Formula, Space group, Theory, Refractive index (RI), Linear birefringence, expt.
K2MoO3F2, Pna21, "r2SCAN, of the electrons alone", 1.663, 0.045, -
Ca2ScVO6, R3, "r2SCAN, of the electrons alone, at long wavelengths", 2.321, 0.044, -
BaAgCoF6, F-43m, "r2SCAN+U, of the electrons alone, at long wavelengths", 1.656, 0.000, -
PbP2O6, C2, "r2SCAN, of the electrons alone, at long wavelengths", 1.665, 0.050, "PbP2O6 (amorphous): refractive index = 1.772 (at 546.06 nm, melt-quenched glass)"
LiHfNSe, Pmmn, "r2SCAN, of the electrons alone", 2.583, 0.438, -
Cs2MgHfO4, I-4, "r2SCAN, of the electrons alone, at long wavelengths", 1.745, 0.019, -
ordered Na0.25Li0.75BF4, P2/m, "r2SCAN, of the electrons alone, at long wavelengths", 1.339, 0.001, -
Rb2HfO3, Cmcm, "r2SCAN, of the electrons alone, at long wavelengths", 1.724, 0.079, -
Rb3Lu2(AsO4)3, R-3c, "r2SCAN, of the electrons alone, at long wavelengths", 1.683, 0.061, -
Cs2RbTlF6, Fm-3m, "r2SCAN, of the electrons alone, at long wavelengths", 1.499, 0.000, -
LaPtSb, F-43m, "r2SCAN, of the electrons alone, at long wavelengths", 4.500, 0.000, -
LiInW2O8, C2/c, "r2SCAN, of the electrons alone, at long wavelengths", 2.089, 0.153, -
Ga5As2PS3, Pmm2, "r2SCAN, of the electrons alone, at long wavelengths", 2.761, 0.077, -
schafarzikite-type MgSb2O4, -, "r2SCAN, of the electrons alone, at long wavelengths", 2.051, 0.081, -
Cs2SnO3, Cmcm, "r2SCAN, of the electrons alone, at long wavelengths", 1.826, 0.063, -
Ca3Ti2O7, Cmc21, "r2SCAN, of the electrons alone, at long wavelengths", 2.209, 0.043, "refractive index = 2.22 (at 589 nm, in the basal plane)"
Cs2Li2ZrPo4, C2/m, "r2SCAN, of the electrons alone, at long wavelengths", 2.916, 0.993, -
LiBH4, P213, "r2SCAN, of the electrons alone, at long wavelengths", 1.597, 0.000, -
SrCuSeF, P4/nmm, "r2SCAN, of the electrons alone", 2.309, 0.385, -
CaB2C2, I4/mcm, "r2SCAN, of the electrons alone, at long wavelengths", 3.500, 0.865, -
Sr3Ga2N4, C2/c, "r2SCAN, of the electrons alone, at long wavelengths", 2.413, 0.096, -
Ba3Ga3TaSi2O14, P321, "r2SCAN, of the electrons alone, at long wavelengths", 1.820, 0.044, -
CuCoO2 delafossite, -, "r2SCAN, of the electrons alone", 3.231, 0.292, -
BiAl(BO3)2, R-3, "r2SCAN, of the electrons alone, at long wavelengths", 1.978, 0.108, -